We ran r2SCAN meta-GGA on NbRh₂Zn in I4/mmm (remark: without LO-TO splitting) and found that its top zone-centre optical mode is 215 cm⁻¹.
When CoIn₄IrSr₂ in Amm2 is calculated with DFT (PBEsol), the softest optical mode frequency at q = 0 (negative if unstable) is 73.78 cm⁻¹.
When LiRhSbY in F4̄3m is calculated with DFT-LDA, the enthalpy of formation is -0.91 eV/atom.
We ran HSE06 hybrid DFT on pilsenite (Bi4Te3) in R-3m and found that its enthalpy of formation is -0.18 eV/atom.
We ran PET-OMat-S (machine-learned potential) on AlInO₃ in R3m (at a pressure of 12 GPa) and found that its κ_l,avg (300 K) is 35.87 W m⁻¹ K⁻¹, its κ_lat ⊥ c at 300 K is 37.94 W m⁻¹ K⁻¹, its c-axis κ_lat at 300 K is 31.72 W m⁻¹ K⁻¹ and its average κ_L at 300 K (isotopically pure) is 35.95 W m⁻¹ K⁻¹.
We ran r²SCAN+D3(BJ) on Cl₂F₂La₂Se in R3̄m (under uniaxial strain of +1.2% in the [11̄00] direction) and found that its c is 31.05 Å, its density ρ is 4.873 g/cm^3, its average nearest-neighbor distance is 2.685 Å, its minimum distance from La to its nearest neighbors is 2.421 Å, its largest La–ligand distance in the first coordination shell is 2.447 Å and its mean transverse normal strain is -0.427 %.
We ran r²SCAN+rVV10 on Br₂Cl₄Cs₂Hf in I4/mmm (remark: doubtful) and found that its hole eff. mass (directional harmonic avg.) is 1.385 m0.
When GeInNaO₄ in I4̄ is calculated with PBEsol+U, the theoretical band gap is 2.56 eV.
When Al₇AuCa₂ in P4mm is calculated with HSE06 hybrid DFT, the cell volume per atom is 20.5 Å³ per atom.
We ran HSE06 hybrid DFT on CdN₂W in P6₃/mmc (same cell size and shape as ZnWN₂) and found that its theoretical lowest direct band-gap energy E_dir is 2.240 eV.
When half-Heusler MgNiSb is calculated with DFT-LDA, the enthalpy of formation is -0.32 eV/atom.
When S₈V₃W in P6̄m2 is calculated with HSE06+D3(BJ), the C13 is 11.62 GPa, the C33 is 75.68 GPa, the C44 is 21.46 GPa, the maximum atom-resolved spin moment is 1.020 μ_B and the Poisson's ratio (Voigt–Reuss–Hill average) is 0.221.
We ran GFN1-xTB (tight binding) on Ag₂I₄Mg in P4̄2m and found that its C13 is 12.89 GPa, its C33 is 22.70 GPa, its C44 is 9.90 GPa, its Poisson's ratio (Voigt–Reuss–Hill average) is 0.310, its longitudinal sound velocity v_l (polycrystalline) is 2.247 km s⁻¹ and its polycrystalline transverse sound velocity is 1.180 km s⁻¹.
When CdMg₂Te₄Zn in Pm is calculated with DFT (PBEsol), the cell volume per atom is 32.1 Å³ per atom.
We ran DFT (PBEsol) on In₆Pt in P4/mmm and found that its softest optical mode frequency at q = 0 (negative if unstable) is 16.84 cm⁻¹.
When As₃Ga₅InSb₃ in P3m1 ((0001) in-plane biaxial strain of +0.8%) is calculated with DFT (PBEsol) (remark: without LO-TO splitting), the top zone-centre optical mode is 250 cm⁻¹.
When Al₂AsB₂P₃ in P3m1 (shear strain of +4.5% between the [0001] and [112̄0] directions) is calculated with DFT (PBEsol), the softest optical mode frequency at q = 0 (negative if unstable) is 55.85 cm⁻¹.
We ran DFT (PBEsol) on Pt2IrGe in Fmmm and found that its softest optical mode frequency at q = 0 (negative if unstable) is 42.24 cm⁻¹, its λ_e-ph is 0.408 and its conduction-electron mean free path at 300 K is 3.250 nm.
When MgTe in R3m is calculated with HSE06 hybrid DFT, the theoretical band gap is 3.28 eV. Experimentally, MgTe (phase not stated) has a band gap of 3.49 eV.
When In₂Mg₃Pd₄ in P3̄m1 (same cell size and shape as Mg₃Pd₄Al₂) is calculated with r2SCAN meta-GGA, the density of states within about 0.2 eV of the Fermi energy is 0.316 states/eV per atom.
When Ta2Tl in I4/mmm is calculated with r2SCAN meta-GGA, the enthalpy of formation is 0.34 eV/atom.
When Hf4SiGe3 in Pm is calculated with PET-MAD-S 1.6 (machine-learned potential), the cell volume per atom is 17.8 Å³ per atom.
When CSi₆Sn₃ in Imm2 (at a pressure of 4 GPa) is calculated with HSE06 hybrid DFT, the cell volume per atom is 20.7 Å³ per atom.
When Pb2MgSSe2 in Imm2 (-0.75% uniaxial strain along [100]) is calculated with DFT (PBEsol) (remark: doubtful), the mean high-frequency relative permittivity is 13.70 and the zero-frequency electronic refractive index (directional average) is 3.701.